Calculations on polar orthorhombic (Pca21) ZrO2 with Gd on 6.25% of the cation sites, Ti on 3.12% of the cation sites and compensating vacancies on 1.56% of the O sites (stress-free, one quasi-random Zr29Gd2TiO63 cell) with HSE06 (remark: not checked against measurements) yield a unit-cell edge length a of 5.281 Å, a b lattice parameter of 5.087 Å and a lattice parameter c of 5.113 Å.

Calculations on B-doped wurtzite AlN with B on 25% of cation sites (stress-free, one quasi-random Al36B12N48 cell) with HSE06 (remark: not checked against measurements) yield a unit-cell edge length a of 2.971 Å and a lattice parameter c of 4.792 Å.

With r2SCAN+rVV10, we obtain for Ga-doped zinc-blende Al<sub>0.75</sub>Sc<sub>0.25</sub>N (25% of cations replaced) (stress-free, one quasi-random Al24Sc12Ga12N48 cell) a unit-cell edge length a of 4.521 Å.

Calculations on Pca2₁ ZrO<sub>2</sub>:N (3.12% anion-site substitution, 1.56% of O sites vacant for charge compensation) ((001) film at +2% biaxial strain, Zr32O61N2 cell) with LDA (remark: not checked against measurements) yield a unit-cell edge length a of 5.312 Å, a b lattice parameter of 5.120 Å and a lattice parameter c of 4.984 Å.